At the r2SCAN+rVV10 level, the reaction B-O + H2 → B-H + H-O of one molecule with one B-O bond in BSG dielectric containing four boron atoms per 15 silicon atoms (represented by Si$_{30}$B$_8$O$_{72}$) (molecule still unreacted next to one typical bond of 1.37 Å, first shell of 3 O around the attacked B and 1 B + 1 Si around the departing O, whose bond angle is 118°) (remark: the glass is a bond-switching model) shows a distance from the attacked B to the leaving O of 1.36 Å, a distance from the attacked B to the molecule's attacking H of 3.58 Å, a distance from the molecule's attacking H to the transferred H of 0.74 Å and a distance from the leaving O to the transferred H of 3.25 Å.

At the r2SCAN+rVV10 level, the reaction B-O + HBr → B-Br + H-O of one molecule with one B-O bond in borophosphosilicate glass with three B and two P to 14 Si (modelled as Si28B6P4O75) (at one 1.38 Å bond picked for a low transition state, with the attacked B bonded to 3 O, and the leaving O to 1 B and 1 Si at an angle of 127° to the bond, in the product) (remark: the glass is a bond-switching model) shows a distance from the attacked B to the leaving O of 2.69 Å, a distance from the attacked B to the molecule's Br of 1.95 Å, a distance from the molecule's Br to the transferred H of 4.27 Å and a distance from the leaving O to the transferred H of 0.97 Å.